Task: estimate the PBE0 result for HfSn$_2$SiO$_8$ [#2] (remark: doubtful: it includes the strain energy of another functional's geometry).
Answer: energy of mixing from Sn3SiO8 and Hf3SiO8 in the R-3 structure -5.510 meV/atom